Simulation summary

With SevenNet-0 (machine-learned potential), we obtain for a sheet of HfSiTe (+0.5% biaxial strain in its plane) a softest optical mode frequency at q = 0 (negative if unstable) of 41.59 1/cm.